First-principles data

## monoclinic HfO2 (space group P21/c, monoclinic), F_i–Nb_Hf pair, charge 0, atom: Nb with 7 O at 1.90 to 2.26 Å, part of the defect
HSE06 ΔSCF on r²SCAN geometries results
remark: such values missed their lab check, which had only other elements
core-level Nb 3d binding-energy shift (relative to Nb on Hf's site at charge +1): -0.32 eV